At the r²SCAN-D4//ωB97X-D3(BJ) level, the gas-phase dissociation HfCpMe2 → HfMe2 + Cp (remark: not checked against measurements; the spin-orbit correction may lower a closed shell slightly too much) shows a bond dissociation energy at 0 K of 4.42 eV.
At the ωB97X-D3(BJ) level, the gas-phase silylation TS for YCl$_{3}$ + Si$_{2}$H$_{6}$ → Y(SiH$_{3}$)Cl$_{2}$ + SiH$_{3}$Cl (via the spin-singlet route) shows a Y-Cl distance (breaking bond) of 2.63 Å, a Y-Cl Mayer bond order (breaking bond) of 0.47, a Si-Si distance (breaking bond) of 2.72 Å, a Si-Si Mayer bond order (breaking bond) of 0.51, a Y-Si distance (forming bond) of 2.75 Å and a Y-Si Mayer bond order (forming bond) of 0.55.
At the ωB97X-D3(BJ) level, the reactant complex of the gas-phase reaction MoOF4 + cyclo[NHSiH2NHSiH2] → MoO(NHSiH2NHSiH2F)F3 (singlet; second reactant: a molecular model of a silazane ring of two Si; surface modeled: silicon nitride) shows a Si-F distance (bond that the reaction forms) of 3.12 Å and a Si-F Mayer bond order (bond that the reaction forms) of 0.00.
At the transition-state theory on rev-vdW-DF2//r²SCAN+rVV10 level, 1,3-dimethylimidazol-2-ylidene adsorbed on methylated a-SiO$_{2}$ representing SiOCH, with surface densities of 2.8 nm⁻² for Si-CH$_{3}$ and 1.4 nm⁻² for OH (supercell area of 1.45 nm²) (remark: not checked against measurements; one patch of a glass that a learned potential made; the slab may have a lower form) shows a Arrhenius activation energy of molecular desorption (250 °C) of 1.10 eV, a log10 of the rate constant of molecular desorption in s⁻¹ (150 °C) of 4.1, a log10 of the rate constant of molecular desorption in s⁻¹ (250 °C) of 6.6, a log10 of the rate constant of molecular desorption in s⁻¹ (350 °C) of 8.3 and a log10 of the rate constant of molecular desorption in s⁻¹ (450 °C) of 9.5.
At the rev-vdW-DF2 level, SiClN(CH3)2 adsorbed on Si-terminated TaSi2(10-12) (remark: this method missed its lab check) shows a formation energy (against CH4(g), NH3(g), SiH4(g), HCl(g) and H2(g)) of -0.78 eV.
According to r²SCAN+rVV10, the reaction La* + F* + CH3SH(g) → La(SCH3)* + HF(g) at a top La atom (originally bonded to 9 F) on LaF3(0001) (1.33 nm² cell) (remark: not checked against measurements) has a reaction energy of the ligand's uptake of 0.67 eV.
According to optB88-vdW//r²SCAN+rVV10, an inhibitor layer of trimethoxy(propyl)silane (bound by Si(nPr)(OMe)3 + H* → SiC5H13O2* + CH4O) on amorphous Ta$_{2}$O$_{5}$ with 4.7 OH per 100 Å² of surface (supercell area of 1.27 nm²) (remark: r2SCAN+rVV10 missed its lab check on layers' densities and losses; one patch of a glass that a learned potential made; the slab has a lower form) has a saturation coverage (until sites run out or further molecules gain over 0.5 eV less than the first) of 1.6 molecules per nm².
According to PBEsol, S substituting for Si at the coincidence interface of B20 CoSi(001) with Ta-terminated WC-type TaN(0001) (one solute atom per 1.54 nm², matched at 8:21 surface cells, rotated by 0°, TaN strained by -0.5% and -1.5%) (remark: not checked against measurements; an idealized interface, with no sites tried inside the TaN; the interface was relaxed in a higher electronic state) has a segregation energy from a substitutional site in bulk CoSi (negative if bound) (most stable site) of -1.77 eV.
At the ωB97M-V/C-PCM//B3LYP-D4 level, the Si–O bond-breaking reaction of the OH⁻ anion with the silylated oxide or low-κ film model cluster SiF$_{3}$-OSi(CH$_{3}$)$_{3}$ in water (extra explicit waters: 3, etchant: 1 M, mechanism: associative) (remark: this method missed its lab check) shows a Gibbs energy barrier at 25 °C (largest rise from the reactants or any minimum reached first) of 70.3 kJ/mol and a log10 of the Eyring rate per bond in s⁻¹ (25 °C, 1 mol/L of etchant) of 0.5.
At the binary-encounter-Bethe (BEB) theory on Hartree-Fock orbitals with an ωB97M-V threshold level, gaseous Ni(OH)2 (name: dihydroxonickel) (remark: not checked against measurements; Hartree-Fock's electronic state may differ from DFT's) shows a total electron-impact ionization cross section at 12 eV of 0.0458 Å², a total electron-impact ionization cross section at 15 eV of 0.506 Å², a total electron-impact ionization cross section at 20 eV of 1.63 Å², a total electron-impact ionization cross section at 30 eV of 3.52 Å², a total electron-impact ionization cross section at 50 eV of 5.43 Å² and a total electron-impact ionization cross section at 70 eV of 6.16 Å².
At the PBEsol on r²SCAN+rVV10 geometries level, a free-standing (001) film of 4 cation layers cut from θ (C2/m) Al2O3 (indexed on a 11.8 × 2.9 × 5.6 Å cell, bare) (remark: not checked against measurements; it may have no barrier to the lower form; only metastable) shows a surface energy (mean of both faces) of 2.29 J/m², an energy relative to the bulk α (corundum, R-3c) phase of 706.1 meV per cation and a magnitude of the difference between its faces' vacuum levels of 0.00 eV.
At the r²SCAN on HSE06 geometries level, a silicon–germanium divacancy in zinc-blende SiGe [F$\bar{4}$3m, No. 216] (an ordered alloy, charge -2, spin 1, about Cs symmetry, nucleus: Si with 4 Ge at 2.40 to 2.42 Å, 8.06 Å from the atom with the most spin, mean of 2 alike) (remark: the isotropic part lacks core polarization) shows an isotropic ²⁹Si hyperfine coupling a of -7.75 MHz and an axial ²⁹Si hyperfine coupling b (A∥ = a + 2b) of -1.10 MHz.